Task: estimate the r2SCAN meta-GGA result for a (10-13) grain boundary in Ru with C in hole 1 and O for its tight atom.
Answer: mean segregation energy ΔE_seg per point defect -0.946 eV, grain boundary formation energy -0.567 J m-2, excess free volume 0.916 Å and GB resistance-area product (RA) 0.6344 fΩ m²

Task: estimate the CCSD(T) at the basis limit result for the reaction between F3Si-OSiF3 and two molecules of HF.
Answer: Ea 0.481 eV and energy of reaction (ΔrE) -0.150 eV

Q: What does PET-MAD (a learned potential) give for the Sr jump across Si(II)-O-Si(IV) bridge no. 15 (bond angle 142°) in model A of the SiO2/Si(001) interface?
A: The formation energy referenced to the atom in crystalline Si is -5.87 eV and the migration energy is 4.18 eV.

Task: estimate the BEEF-vdW (Quantum ESPRESSO) result for chemisorbed oxygen on Nb(110) with +1.7% lattice strain.
Answer: adsorption energy E_ads of O at 1/4 monolayer -4.90 eV, work-function change Δφ at 1/4 monolayer -0.08 eV and wavenumber of the perpendicular mode of adsorbed O at 1/4 ML 459 cm-1

Q: What does kinetic Monte Carlo on the mean of r²SCAN and BEEF-vdW give for the monolayer Ru/Pt(111) surface with oxygen adsorbed from 25 L of O2 at 450 K?
A: The oxygen coverage θO is 0.66 ML.

Task: estimate the HSE06 (CP2K, on a learned potential's structure) result for the arsenic diffusion hop along Si³⁺-O-Si³⁺ bridge 21 (∠Si-O-Si = 146°) of a rough SiO2/Si(001) interface.
Answer: formation energy referenced to the atom in crystalline Si 4.26 eV and migration energy 0 eV

Task: estimate the r²SCAN (VASP, on a learned potential's structure, coarse mesh) result for a Σ11(113) grain boundary in copper with sulfur replacing the host atom at the small-volume site.
Answer: mean segregation energy ΔE_seg per point defect -0.141 eV

Q: What does r2SCAN meta-GGA give for a Σ = 9 (114) CSL boundary in tungsten whose interstitial voids 1 and 3 are occupied by H and C respectively?
A: The mean segregation energy ΔE_seg per point defect is -1.65 eV, the excess free volume is 0.504 Å and the GB resistance-area product (RA) is 1.312 fΩ m².